Calculated properties

| formula | case | functional | remark | result |
|---|---|---|---|---|
| atomic Cl adsorbed on Al-terminated NiAl(100) | - | rev-vdW-DF2 | this method missed its lab check | E_ads (negative if bound) -4.32 eV; formation energy (reference species: HCl(g), H₂(g)) -2.04 eV |
| Ir(MeCp)(cod) adsorbed on Ir(211) precovered with 7.7 NH per nm² | 1.82 nm² cell, cod: 1,5-cyclooctadiene | r2SCAN+rVV10//rev-vdW-DF2 | the same calculation in rev-vdW-DF2 missed its lab check on clean surfaces | E_ads (negative if bound) -1.27 eV |